Calculated properties

Crystal  System  Theory  Lowest optical phonon wavenumber at Γ [cm-1]
solid Os(C6H8)(C6H6) (C6H8 has SMILES C1=CCCC=C1)  molecular crystal, s.g. P212121, 4 f.u. per primitive cell, hypothetical, ruthenium-analogue packing  rev-vdW-DF2  27